1. monoclinic SnZnY₂ (#11): PET-OMat-S (machine-learned potential) mean atomic volume 26 Å³/atom
2. Ta2Mo5 (R-3m): HSE12s average DOS within approximately ±0.2 eV of the Fermi level 0.351 states/eV per atom
3. monoclinic AuCaSrAsO₆ (#8): r2SCAN formation energy -1.9 eV per atom
4. tetragonal ZnCu₂I₄(101) slab (#121), 15.9 Å thick film: PBEsol surface energy γ 0.1 J/m^2
5. monoclinic MgLiKO₂ (#12), neutral missing O atom (V_O) (5-fold site), 30-atom supercell, referenced to the pure elements: PBEsol+D3(BJ) (remark: doubtful: it includes the strain energy of another functional's geometry) energy of formation 6.6 eV
6. orthorhombic CoLuH₃ (#63), neutral missing H atom (V_H) (4-fold site), 30-atom supercell, referenced to the pure elements: r2SCAN energy of formation 1.0 eV
7. Al4CO4 (Cmc21), S substituting for O (site 2 of 3), 12.5% S: SCAN calculated maximum gap around the Fermi energy 2.252 eV, calculated energy of the lowest unoccupied state relative to the highest occupied state 2.252 eV
8. orthorhombic NiPt₆Mg₅ (#71), neutral Ni-on-Mg antisite defect (Ni_Mg) (site 1 of 3), 36-atom supercell, referenced to the pure elements: r2SCAN+rVV10 (remark: doubtful: the cells may be in different spin or electronic states, so their differences needn't come from the stated change) energy of formation 1.4 eV